First-principles data

Calculations on a neutral Se vacancy in a sheet of Sb2Se2Te (35-atom cell) with GGA-PBEsol yield an electron affinity χ of 4.57 eV.
With MACE-MPA-0 (machine-learned potential), we obtain for Si5C3 (P3m1) a ΔH_mix from the P63/mmc end members C and Si of 55.82 meV/atom.
With r2SCAN meta-GGA, we obtain for a neutral Se vacancy in Cd4S3Se (P3m1) (32-atom cell) an average outward relaxation of the first-neighbor shell around the defect of -0.237 Å and a largest displacement magnitude among host-lattice atoms of 0.598 Å.
Calculations on Bi2Sb2Se3Te2S (Cm) with PBE+D3(BJ) yield a ρ of 6.854 g/cc, an average nearest-neighbor distance ⟨dNN⟩ of 2.882 Å, an a-axis lattice constant of 19.65 Å, a cell length b of 4.138 Å, a unit-cell edge length c of 7.118 Å and an interaxial angle β in the conventional cell of 96.89 degrees.